We ran B3LYP-D4/C-PCM on the first transition state in the aqueous cleavage of the Si-O bond of Si(OSiH3)2(O⁻)-OSiH3 (a cluster model of SiO2 in an alkali) by water (3 further explicit waters, in pure water, associative path; at this point: Si-O forms and H transfer) and found that its Si(central)–O(leaving) bond length is 1.670 angstrom, its magnitude of the unstable-mode frequency is 156 cm⁻¹, its length of the forming Si–O bond is 2.429 angstrom and its angle θ between the incipient bond and the bond to the leaving group (LG) is 174 °.

When the first transition state in the aqueous cleavage of the Si-O bond of Si(NH2)3-OSiH3 (a cluster model of silicon oxynitride) by H3PO4 with H3O⁺ (3 further explicit waters, etchant at 1 mol/L, its parts already together, associative path; at this point: Si-O forms) is calculated with B3LYP-D4/C-PCM, the Si(central)–O(leaving) bond length is 1.592 angstrom, the magnitude of the unstable-mode frequency is 48 cm⁻¹, the length of the forming Si–O bond is 2.926 angstrom and the angle θ between the incipient bond and the bond to the leaving group (LG) is 171 °.

We ran B3LYP-D4/C-PCM on the first transition state in the aqueous cleavage of the Si-O bond of Si(OSi(OH)3)2(OH)-OSi(OH)3 (a cluster model of SiO2) by H3PO4 (3 further explicit waters, etchant at 1 mol/L, associative path; at this point: Si-O forms) and found that its Si(central)–O(leaving) bond length is 1.640 angstrom, its magnitude of the unstable-mode frequency is 118 cm⁻¹, its length of the forming Si–O bond is 2.280 angstrom and its angle θ between the incipient bond and the bond to the leaving group (LG) is 84 °.

When aqueous Si(CH2CH2CF3)(CH3)2-OSiH3 (before any attack on the bond shown by the dash) is calculated with B3LYP-D4/C-PCM, the Si(central)–O(leaving) bond length is 1.668 angstrom.